First-principles data

* ordered Sn0.3Si0.7 in I-4m2, tetragonal, +3% uniaxial deformation along [110], cell otherwise fixed: PBEsol (remark: doubtful: the average over energy may be far from the value at the Fermi level itself, and can even change the other way) N(E) within ~0.2 eV of E_F 0.146 states/eV per atom